{"compound": "Σ9 (114)[1-10] STGB in fcc Cu", "system": "elongated perpendicular to the interface at 0 K, in-plane lattice constrained, 54-site bicrystal, least width 2.5 Å, interfaces separated by 12 Å, 450 eV cutoff", "method": "r2SCAN", "remark": "a lower structure of the boundary may exist; the cell's two boundaries interact; a rearranged structure's, as its atoms slid first", "mean lateral stress at the peak normal stress (tension positive) [GPa]": 10.8, "shear component of the traction on the boundary plane at the maximum normal stress [GPa]": 0.5}